Computed values

Crystal & Functional & Distance to the nearest Au atom (at its lowest site) [Å] & Height above the clean surface's outermost atom (at its lowest site) [Å] & Bader charge (at its lowest site) [e] & Magnitude of its Hirshfeld spin moment (at its lowest site) [μB] \\
\hline
single silicon atom on the (100) face of gold & r²SCAN+rVV10 & 2.41 & 1.06 & 1.01 & 0.00 \\